Computed values

Mo32OS63 (P3m1) | r2SCAN+rVV10 | magnetization M: 0.00 Bohr magnetons per atom
NaInTe2 (No. 72) | r2SCANh | ΔE_f: -0.78 eV per atom
double perovskite Sr2CeIrO6 | r²SCAN (remark: the magnetic order is undecided) | largest site-resolved magnetic moment: 0.48 Bohr magnetons | saturation magnetisation μ_0M_s: 0.08 T | absolute spin polarisation at the Fermi level: 100 % | FM stabilisation energy against the most favourable competing order: 4 meV per magnetic atom
InGaN2 (I-42d), Ge on In's site | a hydrogen-like model (on r2SCAN's band mass) (remark: a hydrogen-like estimate) | HSE06 donor charge transition level below the conduction band minimum: 0.01 eV | deepest defect transition level measured from the nearer of the VBM and CBM (HSE06): 0.01 eV
Rh6TlSb4 (P-6m2) | r²SCAN | ρ: 10.82 g/cm^3 | energy relative to the most stable decomposition products: 52 meV/atom | cohesive energy E_c: 4.44 eV per atom | D(E_F): 0.45 per eV per atom
Zr3TiC2 (R3m) | r²SCAN | bulk modulus B_0: 125 GPa
Ti6Fe7Al17 (No. 225) | r²SCAN | magnetization M: 0.06 Bohr magnetons per atom
pyrochlore thulium titanate, (110) surface | r²SCAN (remark: 4f levels left out) | electron affinity (semilocal DFT): 3.19 eV | ionisation energy I at the semilocal level: 6.39 eV
Nb3Al2N (No. 213) | r²SCAN | ΔE_f: -0.80 eV per atom
Rh2As (Pnma), interstitial Al | r²SCAN (remark: with the framework broken) | interstitial aluminum binding energy: -0.89 eV
Y3ZnN (No. 62), V_N⁰, N-rich | r²SCAN | E_form: 4.52 eV
Bi5O2S5 (No. 12), (10-1) surface | r²SCAN | surface energy: 0.19 J/m^2
Li7O2Br2Cl (No. 139) | an optimally tuned hybrid with spin-orbit coupling | calculated band-gap energy: 7.60 eV
Hf3Ge (No. 86) | revTPSS | atomic volume: 19.7 Å³/atom
L12 VRh3, (111) surface | the study of adsorption in the RPA (on RPBE's orbitals and structures) | RPA site-preference energy of CO (top minus best other site): 0.07 eV
TbRhAs (Pnma), (101) surface | r²SCAN | E_vac − E_F: 3.02 eV